DFT results

- α-quartz SiO2(0001) with 9.7 geminal silanols per nm², surface O atom (bonded to Si, and to Sn of the adsorbate; accepting an H bond from O; 0.1 Å above the adsorbate-free surface's top heavy atom) beside reacted Sn(NMe2)4 (turned into C8H26N4Sn (with H2 from the slab, on O)), coverage 0.70 per nm²: HSE06 ΔSCF on r2SCAN+rVV10 geometries (remark: its lab check passed, but had no case like this; other products may be lower) O 1s core-level binding energy (CLBE, from the surface's pre-adsorption vacuum level, aligned to one measured peak) 537.24 eV, binding energy offset of the oxygen 1s photoemission peak from the substrate's own peak -0.74 eV
- bare Cu(111) following nitrogen adsorption, 6.1 × 10¹⁴ cm⁻² N added, reaction 1/2 N2(g) → N(surface), 0.66 nm² supercell: r2SCAN+rVV10 (remark: this method missed its lab check; a rebuilt layer, which a real surface needn't reach) avg. reaction energy, zero to current coverage 1.02 eV, mean reaction energy between 4.6 nm⁻² and this coverage 1.31 eV
- B-Ta2O5 [C2/c], vanadium (V, which isn't a vacancy) on Ta's site: r2SCAN with HSE06 band edges (remark: such peaks were too low in GaN; this method missed its lab check on levels) PL peak position for radiative hole capture by the -1 charge state 1.99 eV
- Pt (111), bare, MoO2Cl2 adsorbed on a full inhibitor layer of ethanol (bound by EtOH → C2H5O* + ½ H2; 4.2 per nm²), less one molecule per cell,, A = 1.67 nm², P = 10 Pa: transition-state theory on rev-vdW-DF2//r2SCAN+rVV10 (remark: not checked against measurements; with estimated vibrations) log10 of the equilibrium fractional coverage of the molecular (non-dissociated) precursor state at 400 °C, ignoring its reactions -8.1
- gaseous MoCl5(NMe3), name: pentachloro(trimethylamine)molybdenum: r2SCAN-D4//ωB97X-D3(BJ) (remark: not checked against measurements) IE_v 8.17 eV, adiabatic ionisation potential (AIP) for forming the cation as weakly bound fragments 7.95 eV, vertical first electron affinity 3.21 eV, EA (adiabatic) 3.62 eV, anion vertical detachment energy 3.66 eV
- gaseous CoClBr2, name: dibromochlorocobalt: ωB97M-V//ωB97X-D3(BJ) (remark: the triplet is spin-contaminated, so the true gap may differ much) electronic energy of the triplet state with respect to the quintet state 0.26 eV
- InGaZnO₄ [No. 10], oxygen divacancy, Ga/Zn row ordering, q = +2, O site with bond lengths Zn–O 1.98 Å (×1) and In–O 2.15–2.17 Å (×3): r2SCAN (remark: such values missed their lab check, which had only other elements) initial-state In 3d core-level shift (CLS) in binding energy vs. pristine bulk, mean over 2 atoms 1.6 Å from the defect centre 1.16 eV, initial-state In 3d core-level shift (CLS) in binding energy vs. pristine bulk, mean over 2 atoms 3.1 Å from the defect centre 0.90 eV, initial-state Zn 2p core-level shift (CLS) in binding energy vs. pristine bulk, mean over 2 atoms 3.4 Å from the defect centre 1.12 eV
- V_O near the a-ZrO₂/a-Al₂O₃ interface, 2.0 Å from interface 2 in a-Al₂O₃, coordinated by 3 Al and 1 Zr, EF at the a-ZrO₂ VBM, chemical potential referenced to O₂ molecules: HISS (remark: one site in one model; includes a wider rearrangement of the stack; not converged with the cell's size; a lower structure may be missing; not checked against measurements) E^f (q = +2) -2.62 eV
- pristine TiN(100), reaction [C5H9O2]* + MoO2Cl2 → Cl* + [C5H9O2]MoO2Cl* at a full inhibitor layer of pivalic acid (bound by tBuCOOH → C5H9O2* + ½ H2; 3.9 per nm²), A = 1.78 nm², P = 10 Pa: transition-state theory on rev-vdW-DF2//r2SCAN+rVV10 (remark: not checked against measurements; from a constrained structure, not a true saddle; its electronic state is in doubt; the adsorbed precursor is ionized, so this holds only at about one per cell; the reference layer relaxed to a lower form; with estimated vibrations) Arrhenius activation energy of the reaction from the adsorbed state at 400 °C 3.65 eV, log10 k_fwd (k_fwd in s⁻¹, adsorbed reactant) at 400 °C -16.8
- a free-standing (111) film of 3 cation layers cut from polar orthorhombic (Pca21) HfO2, polar axis c, with 1 × (F⁻ added on the positive face and O replaced by F on the negative face) per 45 Å² cell: one-shot HSE06 on r2SCAN+rVV10 orbitals and geometries (remark: not checked against measurements; the k-mesh can miss a band edge) ionization potential of the positively poled surface 8.31 eV, ionization energy (IE) at the face with negative polarization charge 7.76 eV, electron affinity (EA) on the face with positive polarisation charge 2.45 eV, electron affinity of the negative polar surface 1.90 eV, theoretical energy gap (counting any surface states) 5.86 eV
- gaseous SiMe2(iBu), name: isobutyldimethylsilicon: ωB97M-V//ωB97X-D3(BJ) EA (adiabatic) 1.02 eV
- AlH(CH3)F adsorbed on Al/Ir-terminated IrAl(110): optB88-vdW//rev-vdW-DF2 (remark: the same calculation in rev-vdW-DF2 missed its lab check on binding energies; a bond is so stretched that an adsorbate may be little more than its pieces) free energy of adsorption with harmonic vibrational contributions at 200 °C and 10 Pa -1.73 eV, free energy of adsorption with harmonic vibrational contributions at 300 °C and 10 Pa -1.46 eV, free energy of adsorption with harmonic vibrational contributions at 400 °C and 10 Pa -1.20 eV
- surface-hydroxylated (0001) α-Al₂O₃ (areal density of bridging OH = 15.3 nm⁻²), Mo atom (bonded to O and 4 Cl, and to O of the surface) of intact adsorbed MoOCl4, 0.73 nm⁻² coverage: r2SCAN+rVV10 (remark: a bond of the surface opens) d(Mo–O) 1.68 Å, shortest Mo-Cl bond distance 2.29 Å, length of the longest molybdenum–chlorine bond 2.46 Å, bond length between adsorbate Mo and surface O 2.04 Å, height relative to the topmost heavy atom of the surface before adsorption 2.7 Å
- the asymmetric 40° grain boundary (8 -5 2)/(1 -3 1) in L10 TiAl: r2SCAN (remark: without spin, though a magnetic state lies lower; its electronic or magnetic state is unsure) maximum interstitial hole radius, hole centre to nearest atom centre 2.22 Å
- amorphous Ga-Zn oxide (Ga:Zn = 1:1), Ga atom (bonded to 4 O; 3.15 Å from the defect) at interstitial H (charge +1; as a hydroxyl; nearest metals Ga at 2.4 Å, Ga at 2.4 Å, Ga at 2.9 Å, Ga at 3.1 Å and Ga at 3.7 Å): r2SCAN (remark: such values missed their lab check; a learned potential made the glass) ⁷¹Ga quadrupolar coupling constant C_Q -13.7 MHz, ηQ 0.55
- pseudomorphic V/Ir(110): r2SCAN+rVV10 (remark: this method missed its lab check on wetting) film growth energy per atom for ML 1 with unstrained bulk metal as the reference (negative sign = wetting) -1.40 eV, energy cost per atom of growing monolayer 2 from strain-free bulk metal 0.38 eV, energy cost per atom of growing monolayer 3 from strain-free bulk metal -0.27 eV, γ(1 ML/substrate) − γ(bare substrate), with μ_metal = E_bulk -2.16 J/m², Eb per atom at 1 ML vs. free atoms (positive = bound) 6.31 eV, E_buried − E_overlayer per film atom, for the first monolayer under the top substrate layer -0.04 eV